Calculated properties

Within DFT (r2SCAN), TaMnGa4Al2 in P4/mmm, No. 123 is found to have a largest atomic magnetic moment of 3.10 μ_B, a magnetization of 0.00 T, a magnitude of the spin polarisation P at the Fermi energy of 0.00 % and a FM stabilisation energy against the most favourable competing order of -34 meV per magnetic atom. Within r2SCAN+rVV10, GdAg4Cu4In3Ga4TeSe15 in P1 (remark: the magnetic order is undecided) is found to have a largest atomic magnetic moment of 6.99 μ_B, a magnetization of 0.10 T and a FM stabilisation energy against the most favourable competing order of -1 meV per magnetic atom. V5O12 in C2, No. 5 was studied in r2SCAN+U (remark: the magnetic order is undecided), where its largest atomic magnetic moment equals 0.68 μ_B, its magnetization equals 0.05 T and its FM stabilisation energy against the most favourable competing order equals 1 meV per magnetic atom. Within DFT (r2SCAN), Fe2NiPd in Pmma, No. 51 is found to have a largest atomic magnetic moment of 3.04 μ_B, a magnetization of 1.59 T, a magnitude of the spin polarisation P at the Fermi energy of 69 % and a FM stabilisation energy against the most favourable competing order of 23.8 meV per magnetic atom. Ti3CN in P3m1 was studied in DFT (r2SCAN) (remark: the magnetic order is undecided), where its largest atomic magnetic moment equals 0.30 μ_B, its magnetization equals 0.00 T, its magnitude of the spin polarisation P at the Fermi energy equals 0.00 % and its FM stabilisation energy against the most favourable competing order equals -3 meV per magnetic atom. Within hybrid DFT (HSE06), FeAlO3 in R-3, No. 148 is found to have a largest atomic magnetic moment of 3.98 μ_B, a magnetization of 0.00 T and a FM stabilisation energy against the most favourable competing order of -10 meV per magnetic atom. In the lab, FeAlO3 (orthorhombic, Pna21) shows a saturation moment per atom of 0.08 μB (powder, approximate, spontaneous magnetization per Fe). Li3Ca9Nd3Mg34Zn9 in R3m, No. 160 was studied in DFT (r2SCAN) (remark: 4f moments left out; the magnetic order is undecided), where its largest atomic magnetic moment equals 0.09 μ_B and its magnitude of the spin polarisation P at the Fermi energy equals 1 %. Be2NiAl2GeO8 in P21/m, No. 11 was studied in r2SCAN+U, where its largest atomic magnetic moment equals 1.70 μ_B, its magnetization equals 0.00 T and its FM stabilisation energy against the most favourable competing order equals -3 meV per magnetic atom. Within DFT (r2SCAN), BaHf6N9 in P2/m, No. 10 (remark: the magnetic order is undecided) is found to have a largest atomic magnetic moment of 0.16 μ_B, a magnetization of 0.03 T, a magnitude of the spin polarisation P at the Fermi energy of 31 % and a FM stabilisation energy against the most favourable competing order of 0.0 meV per magnetic atom. Within r2SCAN+rVV10, Mg8MoCd8Sn15As32 in P-4, No. 81 (remark: the magnetic order is undecided) is found to have a largest atomic magnetic moment of 1.23 μ_B, a magnetization of 0.01 T and a FM stabilisation energy against the most favourable competing order of -1 meV per magnetic atom. Within r2SCAN+rVV10, Ca12Bi8Sc11NbS16 in P-3m1, No. 164 (remark: the magnetic order is undecided) is found to have a largest atomic magnetic moment of 1.53 μ_B, a magnetization of 0.02 T and a magnitude of the spin polarisation P at the Fermi energy of 8 %. CaCoPt4AuSn in P4/mmm, No. 123 was studied in DFT (r2SCAN) (remark: the magnetic order is undecided), where its largest atomic magnetic moment equals 2.28 μ_B, its magnetization equals 0.23 T, its magnitude of the spin polarisation P at the Fermi energy equals 38 % and its FM stabilisation energy against the most favourable competing order equals 1 meV per magnetic atom. Within DFT (r2SCAN), EuMg7Ga8Al8O32 in C2, No. 5 (remark: the magnetic order is undecided) is found to have a largest atomic magnetic moment of 6.44 μ_B, a magnetization of 0.14 T and a FM stabilisation energy against the most favourable competing order of 0.0 meV per magnetic atom. Within DFT (r2SCAN), EuAg7TiV7O8F32 in P1, No. 1 (remark: the magnetic order is undecided) is found to have a largest atomic magnetic moment of 6.28 μ_B, a magnetization of 0.11 T and a FM stabilisation energy against the most favourable competing order of 0.0 meV per magnetic atom. Within DFT (r2SCAN), Ce4CuO9 in Fmmm is found to have a largest atomic magnetic moment of 0.56 μ_B, a magnetization of 0.00 T and a FM stabilisation energy against the most favourable competing order of -11 meV per magnetic atom. Within r2SCAN+rVV10, W3Mo22S47 in P31m, No. 157 (remark: the magnetic order is undecided) is found to have a largest atomic magnetic moment of 1.42 μ_B, a magnetization of 0.02 T and a FM stabilisation energy against the most favourable competing order of 0.0 meV per magnetic atom. Lu2Co2I in P63/mmc, No. 194 was studied in DFT (r2SCAN), where its largest atomic magnetic moment equals 1.63 μ_B, its magnetization equals 0.30 T, its magnitude of the spin polarisation P at the Fermi energy equals 21 % and its FM stabilisation energy against the most favourable competing order equals 7 meV per magnetic atom. Ni23OsO24 in P-3m1, No. 164 was studied in r2SCAN+U, where its largest atomic magnetic moment equals 1.68 μ_B, its magnetization equals 0.05 T and its FM stabilisation energy against the most favourable competing order equals -101 meV per magnetic atom. FePd8 in Immm, No. 71 was studied in DFT (r2SCAN), where its largest atomic magnetic moment equals 3.53 μ_B, its magnetization equals 0.54 T, its magnitude of the spin polarisation P at the Fermi energy equals 72 % and its FM stabilisation energy against the most favourable competing order equals 65 meV per magnetic atom. Within DFT (r2SCAN), Ti2VC3 in P63/mmc is found to have a largest atomic magnetic moment of 0.41 μ_B, a magnetization of 0.12 T, a magnitude of the spin polarisation P at the Fermi energy of 8 % and a FM stabilisation energy against the most favourable competing order of 11 meV per magnetic atom. Within DFT (r2SCAN), Sc3HfC2 in P3m1 (remark: the magnetic order is undecided) is found to have a largest atomic magnetic moment of 0.50 μ_B, a magnetization of 0.11 T, a magnitude of the spin polarisation P at the Fermi energy of 4 % and a FM stabilisation energy against the most favourable competing order of 0.0 meV per magnetic atom. Within DFT (r2SCAN), Cs10LaIr9O30 in R-3m is found to have a largest atomic magnetic moment of 0.92 μ_B, a magnetization of 0.00 T and a FM stabilisation energy against the most favourable competing order of -56 meV per magnetic atom. NaSc6RhI12 in R-3, No. 148 was studied in r2SCAN+rVV10, where its largest atomic magnetic moment equals 0.18 μ_B. Within DFT (r2SCAN), Co5Ni in P-62m is found to have a largest atomic magnetic moment of 1.91 μ_B, a magnetization of 1.74 T, a magnitude of the spin polarisation P at the Fermi energy of 69 % and a FM stabilisation energy against the most favourable competing order of 145 meV per magnetic atom.